GaScCuO₄ (R3m); SevenNet-l3i5 (machine-learned potential) (remark: without LO-TO splitting); highest Γ-point phonon frequency 620 cm^-1
Sc₃Y₂N₅ (C2/m); MACE-MPA-0 (machine-learned potential); enthalpy of formation -1.82 eV atom⁻¹
Co2Pt2PdNi (C2/m); SevenNet-0 (machine-learned potential); bulk modulus B0 212 GPa
AlSc₄N₅ (I4/mmm), at 10 GPa; HSE06; calculated minimum direct energy gap 1.011 eV
WTaS₄, freestanding sheet, +1.5% biaxial strain in its plane; PBEsol (remark: without LO-TO splitting); highest Γ-point phonon frequency 395 cm^-1
Ni₆Pd₃Fe₂Mn (Pm); PBEsol; enthalpy of formation -0.06 eV atom⁻¹
WFeCu2Sb2 (P4mm), +4.5% uniaxial strain along [110]; PBE; largest local magnetic moment (spin contribution) 1.944 μB
HgSb₃ (I4/mmm), on the lattice of HgBi3; vdW-DF-cx; average vF 9.498 10⁵ m/s